DFT results

According to r2SCAN, BiZr6Sb (Pm-3) has a lattice constant a of 5.649 Å.

According to PBEsol+DMFT, Ni2CoSe4 (C2/m) has a largest paramagnetic-state d-shell local moment at long times of 0.246 Bohr magnetons, a largest instantaneous d-shell moment m_inst of 1.432 Bohr magnetons and a mass enhancement factor of 1.370.

According to r2SCAN, Ti6ZrHfN8 (Fmmm) has a calculated density of 6.824 g/cc, an average nearest-neighbour interatomic distance of 2.126 Å, a lattice constant a of 6.132 Å, a length of lattice vector b of 8.669 Å, a lattice parameter c of 12.25 Å and an average distance from Hf to its 6 nearest neighbors of 2.177 Å.

According to r2SCAN, a neutral vacant ruthenium site (site 2 of 2) in PtIrRuMo3 (Amm2) (36-atom cell) has an average outward breathing displacement of the defect's nearest neighbours of -0.021 Å and a largest host-atom relaxation distance of 0.071 Å.

At the PBEsol level, a neutral zirconium interstitial in Pd9ZrCa2 (P4/mmm) (24-atom cell, from the pure elements) (remark: doubtful: the cell, or its vacuum, may be too small for this result) shows a formation enthalpy of 1.83 eV.

According to r²SCAN+D3(BJ), Mo5S3Se7 (Cm) has a calculated largest eigenvalue gap in the neighborhood of the Fermi level of 0.988 eV and a calculated electronic gap between occupied and empty levels of 0.988 eV.

According to MACE-MPA-0 (machine-learned potential), TiScLa2O6 (P21/c) has a VRH shear modulus G of 62.67 GPa, a Hill-averaged Young's modulus of 165.3 GPa, a VRH Poisson's ratio of 0.319, an aggregate compressional wave velocity VP of 6.279 km s⁻¹, a polycrystalline transverse sound velocity of 3.237 km s⁻¹ and a ΘD (elastic) of 459.5 K.

At the HSE06 level, tetragonal NbYO4(001) (8.2 Å film) shows a specific surface energy of 0.85 J m⁻².